First-principles data

Formula & Case & Functional & Remark & log10 of the pseudo-first-order rate constant in s⁻¹ at 100 Pa of co-reactant and 200 °C & log10 of the pseudo-first-order rate constant in s⁻¹ at 100 Pa of co-reactant and 300 °C & log10 of the pseudo-first-order rate constant in s⁻¹ at 100 Pa of co-reactant and 400 °C \\
\hline
gas-phase reaction Si(nPr)Cl3 + NH3 → SiCl3(NH2) + C3H8 & - & transition-state theory on CCSD(T)//PBE0-D3(BJ) & not checked against measurements; the barrier from the reactants' complex may be much higher & -21.7 & -17.5 & -14.5 \\
gas-phase reaction Si2H6 + HF → SiH3F + SiH4 & - & transition-state theory on ωB97M(2)//PBE0-D3(BJ) & not checked against measurements; the barrier from the reactants' complex may be much higher & -13.2 & -10.3 & -8.2 \\
gas-phase reaction SeBr2 + H2O → SeBr(OH) + HBr & - & transition-state theory on r²SCAN-D4//PBE0-D3(BJ) & not checked against measurements; the barrier from the reactants' complex may be much higher & -5.8 & -4.3 & -3.3 \\
gas-phase reaction Sn(Me-amd)2 + H2O → Sn(OH)(Me-amd) + HMe-amd & Me-amd: N,N'-dimethylacetamidinato & transition-state theory on r²SCAN-D4//PBE0-D3(BJ) & not checked against measurements; the saddle lies below the separated products; the reactants first form a complex; the barrier from the reactants' complex may be much higher & 4.7 & 4.1 & 3.8 \\
the gas-phase reaction MoBr4 + NH3 → MoBr3(NH2) + HBr & - & transition-state theory on r²SCAN-D4//PBE0-D3(BJ) & not checked against measurements; the barrier from the reactants' complex may be much higher & -3.9 & -2.5 & -1.6 \\
gas-phase reaction SiHMe(OEt)2 + HF → SiMeF(OEt)2 + H2 & - & transition-state theory on ωB97M-V//PBE0-D3(BJ) & not checked against measurements; the barrier from the reactants' complex may be much higher & -8.4 & -6.5 & -5.2 \\
the gas-phase reaction Te(NMe2)2 + H2O → Te(NMe2)(OH) + HNMe2 & - & transition-state theory on PBE0-D3(BJ) & not checked against measurements; the barrier from the reactants' complex may be much higher & -0.7 & -0.1 & 0.3 \\
gas-phase reaction Nb(NEt2)5 + H2O → Nb(NEt2)4(OH) + HNEt2 & - & transition-state theory on PBE0-D3(BJ) & not checked against measurements; the barrier from the reactants' complex may be much higher & 0.4 & 0.7 & 0.9 \\